Formula & System & Method & Remark & Average a-axis polar displacement of zirconium atoms [Å] & Average polar displacement of Zr along b [Å] & Polar displacement parallel to c averaged over zirconium sites [Å] \\
\hline
perovskite-type SrZrO$_3$ co-doped on the Sr sublattice with 1 Bi and 1 Na per 8 formula units & stress-free P1 cell, most stable ordering found, pseudocubic frame with a ≤ b ≤ c & r²SCAN+rVV10 & not checked against measurements; functionals give different space groups; includes local shifts around the defects & 0.024 & 0.017 & 0.025 \\